DFT results

amorphous HfO2 surface with an F coverage of 6.7 nm⁻², etch step *HfF5 + *O + HF(g) + H2O(g) → *HfF5-F + *O-H + H2O(g) (HF splitting its H-F bond over HfF5 and O, with H2O as the proton's relay), at a site where one Hf atom starts bonded to F at 1.89, F at 2.06, F at 2.09, F at 2.15, F at 2.16, O at 1.96 Å, 1.19 nm² cell by r2SCAN+rVV10 (remark: one patch of a glass that a learned potential made; one site of one small amorphous model; the saddle may be that of another motion; the surface is metastable, as it has a lower form) -> zero-point correction to the activation barrier (from the adsorbed state) -0.02 eV, zero-point correction to the transition-state energy (relative to the separated reactants) 0.17 eV
amorphous In-Ga-Zn oxide (In:Ga:Zn = 1:2:1), In atom (bonded to 6 O; 3.45 Å from the defect) at interstitial H (charge -1; as H on metal; nearest metals Ga at 1.6 Å, Zn at 2.1 Å, Ga at 2.7 Å, Ga at 3.1 Å and Ga at 3.2 Å) by r2SCAN meta-GGA (remark: such values missed their lab check, which had only other elements; a learned potential made the glass; usually not the lowest form at this charge; includes a lasting rearrangement of the glass) -> quadrupole coupling C_Q of ¹¹⁵In 246 MHz, field-gradient asymmetry η 0.44